Computed values

1. Cd₂S₂SeTeZn₂ (space group Cm): PBEsol electron effective mass m* 0.10 m_0
2. CoNiSnZn (space group F-43m): PBEsol heat of formation -0.12 eV/atom
3. Cs₂SnTe₄Zn (space group I-42m): HSE06 softest optical mode frequency at q = 0 (negative if unstable) 36.46 cm-1
4. Al₃As₂InP₂ (space group Amm2): PBEsol softest optical mode frequency at q = 0 (negative if unstable) 50.00 cm-1, directionally averaged lattice thermal conductivity κ_L at 300 K 22.18 W m⁻¹ K⁻¹, orientation-averaged phonon thermal conductivity at 300 K for isotopically pure material 22.22 W m⁻¹ K⁻¹
5. CuPtZn₂ (space group Cmmm): HISS electronic DOS in a window of about ±0.2 eV centered on the Fermi energy 0.254 states/eV per atom, average Fermi velocity 10.27 10⁵ m/s
6. In₂N₃Sc (space group Cmc2₁): r2SCAN heat of formation -0.70 eV/atom
7. RbS₂Y (space group P-3m1): HSE06 heat of formation -2.01 eV/atom
8. β-CuPd, at p = 8 GPa: MS-B86bl electronic DOS in a window of about ±0.2 eV centered on the Fermi energy 0.984 states/eV per atom, average Fermi velocity 3.210 10⁵ m/s
9. Hg₃MgSeTe₃ (space group R3m), (0001) in-plane biaxial strain of +1.6%: LDA (remark: without LO-TO splitting) highest-frequency Γ mode without LO–TO splitting 263 cm-1
10. MgS₅Sr₄ (space group I4/mmm): PET-MAD-S 1.6 (machine-learned potential) softest optical mode frequency at q = 0 (negative if unstable) -146.3 cm-1
11. HfS₄Te (space group C2/m): rVV10 Γ-point frequency of the computational cell's topmost phonon branch 309.5 cm-1
12. AgAlS₂ (space group R3m): r2SCAN total-energy difference E − E_I-42d 89.38 meV per atom
13. GeSbTe₃ (space group P2₁/m), at p = 2 GPa: LAK (remark: doubtful) electronic DOS in a window of about ±0.2 eV centered on the Fermi energy 0.506 states/eV per atom
14. AgGa₂Pt₂ (space group P-3m1): HISS softest optical mode frequency at q = 0 (negative if unstable) 73.48 cm-1
15. RhTi₄Zr (space group P4/mmm), same cell size and shape as Hf₄ZrRh: PBEsol electronic DOS in a window of about ±0.2 eV centered on the Fermi energy 1.276 states/eV per atom, isotropically averaged Drude plasma energy 3.067 eV, ab-plane unscreened plasma frequency 3.478 eV, c-axis Drude plasma frequency 2.003 eV, direction-averaged resistivity scaling figure of merit (ρ_0λ) 14.13 10⁻¹⁶ Ω m², in-plane ρλ product 11.06 10⁻¹⁶ Ω m²
16. RbLiI2 (space group Cmcm): B3PW91 V/N 41.7 Å3/atom
17. In₃PSe₃TeZn (space group P1): BEEF-vdW V/N 29.9 Å3/atom
18. CuTi₃ (space group Pm-3n), same cell size and shape as Ti₃Pd: OFR2 electronic DOS in a window of about ±0.2 eV centered on the Fermi energy 1.238 states/eV per atom
19. CrGa₂S₄ (space group P-3m1): r2SCAN+rVV10 heat of formation -0.89 eV/atom
20. Ca3CdO4 (space group Pmmm), -0.5% biaxial strain in the (001) plane: r2SCAN static relative permittivity 14.5
21. AsSb₃Se₂Te₄ (space group Cm): optPBE-vdW theoretical E_g 0.25 eV
22. Ge₃RuSr (space group I4mm): PBEsol heat of formation -0.45 eV/atom
23. AsNbSc (space group P4/nmm): PBEsol electronic DOS in a window of about ±0.2 eV centered on the Fermi energy 0.572 states/eV per atom, isotropically averaged Drude plasma energy 3.803 eV, ab-plane unscreened plasma frequency 4.303 eV, c-axis Drude plasma frequency 2.520 eV, direction-averaged resistivity scaling figure of merit (ρ_0λ) 16.51 10⁻¹⁶ Ω m², in-plane ρλ product 13.40 10⁻¹⁶ Ω m²
24. GeHfIr (space group P-6m2): MACE-MPA-0 (machine-learned potential) K_0 176 GPa